DFT results

According to DFT-r2SCAN, CrC16S7F48 (P1) has an ε_elec from r2SCAN of 2.15.